DFT results

r2SCAN-D4/SMD//B3LYP-D4 with no outer waters predicts that the reaction [Mn(NH₃)₂(H₂O)₄]²⁺ + NH₃ ⇌ [Mn(NH₃)₃(H₂O)₃]²⁺ + H₂O in aqueous solution (remark: the same calculation in ωB97M-V/SMD missed its lab check; the method's mean absolute error on like measurements is 8.8 log units) has a log stability constant (log₁₀ K) at 25 °C of 2.3. r2SCAN+rVV10 gives the band of the Si-O stretch of OH bonded to Si (mixed with the motion of the slab's own bonds; 3 modes per cell) at the reacting site before the step O-H* + SiMe3Cl → O-SiMe3* + HCl on a-SiO₂ surface at a coverage of 4.1 OH/nm² (simulation cell of 1.5 nm²) (remark: one small patch, and a learned potential made the glass) an average interatomic distance in the bonds that stretch of 1.618 Å, a Cartesian interatomic force constant along the bond of 28.5 eV/Å² and a band composition (share of the assigned motion) of 61 %. rev-vdW-DF2 predicts that the reaction Al(CH3)3Cl* → Al(CH3)3* + Cl* on Rh(111) (remark: this method puts whole depositions too far uphill; a pose with a barely broken bond is lower) has a reaction energy for separately adsorbed reactants and products of -1.33 eV. r2SCAN+rVV10 gives Al in place of Hf paired with a vacancy of O at the 180° domain wall on (010) in polar orthorhombic (Pca21) HfO2 (with the tetragonal pattern kept and the polar layers in register, charge +1, defect at (0, 0, 0) and (-0.25, -0.25, 0.25) of the non-polar parent's cell, 3-fold O site, one defect per 53 Å² of wall, wall moving with oxygen staying in its cation tetrahedron) (remark: not checked against measurements) a ΔE‡ for motion of the undefected domain wall, same area of wall of 0.264 eV.